DFT results

Crystal; Symmetry; Case; Theory; Remark; Result
SiH₂Cl₂(ads) → SiHCl₂(ads) + H(ads) on the Ni(111) surface; -; -; harmonic transition-state theory on RPBE//rev-vdW-DF2; "it probably has a faster way to split; no saddle, as the path falls straight to the products; a reactant or product has no intact minimum"; log10 of the reverse rate constant in s⁻¹ at 300 °C, per site at unit coverages 8.4
oxygen vacancy defect in an amorphous Al₂O₃ capacitor with top and bottom Mo(110) electrodes; -; in a-Al₂O₃, 3.3 Å from the outermost atomic plane of the electrode at interface 2, coordinated by 3 Al, 8.9×10¹³ cm⁻²; DFT-HSE06; "one site in one model; includes a wider rearrangement of the stack; not checked against measurements"; "formation energy with the electron reservoir at the electrode Fermi level and O₂ molecules as the atomic reservoir 5.47 eV; energy to transfer this site's O into an inner interstitial site of the electrode (negative if energetically favourable) 5.07 eV; segregation energy of this site's O to the nearer interface (negative = segregation favored) 1.75 eV"
CH₄* on CH₃-precovered Ru(0001), 6.9 CH₃ nm⁻²; -; 1.02 nm² surface supercell; rev-vdW-DF2; -; "sum of net atomic Bader charges over the adsorbate -0.02 e; adsorption-induced work function shift Δφ 0.12 eV; highest unscaled harmonic adsorbate frequency ω_max 3050 cm⁻¹"
alpha-quartz SiO₂; P3₂21, No. 154; arsenic on the silicon site adjacent to magnesium on the silicon site (As(Si)–Mg(Si)), charge 0, spin 1/2, about C1 symmetry, nucleus: O with 2 Si at 1.61 to 1.62 Å, 2.62 Å from the atom with the most spin; DFT-HSE06; HSE06, which gave the structure, may spread the hole too far; "¹⁷O principal hyperfine coupling constant (smallest in magnitude) -4.56 MHz; intermediate-magnitude principal value of the ¹⁷O hyperfine tensor -4.81 MHz; ¹⁷O A-tensor eigenvalue of largest magnitude -13.0 MHz; core contribution to the ¹⁷O Fermi contact term 2.03 MHz"
AlAs; F4̄3m, No. 216; 30° Shockley partial dislocation, Burgers vector 1/6⟨112⟩, line along ⟨110⟩, glide plane (111), core structure: glide set, with its core atoms paired along the line, dipole array with cores 19 Å apart; DFT-r2SCAN; not checked against measurements; "shortest Al-As bond length at the As core 2.41 Å; length of the most extended aluminum–arsenic bond at the arsenic core 2.55 Å; homonuclear As-As bond length, As core 2.53 Å"
Er-substituted m-phase ZrO₂ (P21/c) with an Er cation fraction of 12.5% and a compensating O-vacancy fraction of 3.12%; -; no applied stress, one SQS realization with cell contents Zr₂₈Er₄O₆₂; DFT-HSE06; -; "average clamped static dielectric constant 19.0; lowest principal static dielectric constant at constant strain 16.6; ε_2^S (static, ε_1^S ≤ ε_2^S ≤ ε_3^S, principal values) 19.4; ε_max^S (static, largest principal value) 21.0"
N₂O on hydroxylated β-Ga₂O₃(010) with 5.8 μ1-OH and 5.8 bridging OH per nm²; -; molecular adsorbate, areal density 0.73 nm⁻²; ωB97M-V//r2SCAN+rVV10; not checked against measurements; E_ads (negative for stable adsorption) -0.41 eV
HfF4(100); -; reaction Hf* + 4 F* + 4 SiBr4(g) → Hf vacancy + HfBr4(g) + 4 SiFBr3(g) at a top Hf atom (originally bonded to 6 F), 1.52 nm² cell; r2SCAN+rVV10; this method missed its lab check on which materials etch; overall reaction energy per atom removed 2.21 eV
c-Si; -; substitutional boron impurity adjacent to hydrogen at an interstitial site (B(Si)–Hᵢ), ground-state structure at each charge state q; DD-r2SCAN; -; "relaxation volume in charge state 0 -6.9 Å^3; dE_f/dε for biaxial strain in the (001) plane, tension positive, q = 0 54 meV/%; dE_f/dε for uniaxial stress ∥ [110] (ε > 0 in tension, q = 0, min. over orientations) 4 meV/%; dE_f/dε for uniaxial stress ∥ [110] (ε > 0 in tension, q = 0, max. over orientations) 46 meV/%"
adsorbed HN(CH₃)₂ on Si-terminated CoSi₂(111); -; -; detailed balance with unit sticking on rev-vdW-DF2; this method missed its lab check on binding energies; "log10(k_d/s⁻¹) for desorption at 200 °C 4.9; log10(k_d/s⁻¹) for desorption at 300 °C 6.9; log10(k_d/s⁻¹) for desorption at 400 °C 8.3"
amorphous mixed oxide of indium, gallium and zinc in the atomic proportions 4:2:3; -; "O atom (bonded to 1 In, 1 Ga and 1 Zn; 2.60 Å from the defect) at interstitial H (charge -1; as H on metal; nearest metals In at 1.9 Å, Ga at 2.0 Å, Ga at 2.1 Å, Ga at 2.8 Å and Zn at 3.4 Å)"; LAK on r2SCAN geometries; "such values missed their lab check; a learned potential made the glass; usually not the lowest form at this charge"; nuclear quadrupole coupling constant C_Q of ¹⁷O 5.24 MHz
amorphous mixed oxide of indium, gallium and zinc in the atomic proportions 1:1:4; -; "In atom (bonded to 6 O; 3.87 Å from the defect) at an O vacancy (charge 0; the missing O was bonded to 1 In, 1 Ga and 1 Zn; nearest metals In at 1.1 Å, Zn at 1.8 Å, Ga at 2.9 Å, Zn at 3.1 Å and Zn at 3.3 Å)"; DFT-r2SCAN; "not checked against measurements; a learned potential made the glass; with the core hole its sign may differ"; "In 1s binding energy shift in the initial-state approximation, relative to the In mean in the pristine film -0.17 eV; initial-state contribution to the In 1s binding energy shift, referenced to the same atom with no defect present 0.00 eV"